Calculated properties

compound  symmetry  system  theory  remark  E_form [eV]
Ti₃Cu  P4/mmm  V_Ti (q = 0) center (next to 12 Ti), supercell size: 32 atoms, chemical potential limit: Cu-rich  PET-OMAD-S (machine-learned potential)  -  2.26
Nb₄IrPd₃Si₄  Pm  V_Si (q = 0) center (site 4 of 4), 24-atom supercell, referenced to the pure elements  LDA  doubtful: it includes the strain energy of another functional's geometry  3.63